crystal; symmetry; method; bulk modulus [GPa]
Ca8 Fe8 La8 Mn7 Nb1 O48; P1, No. 1; r2SCAN+U; 181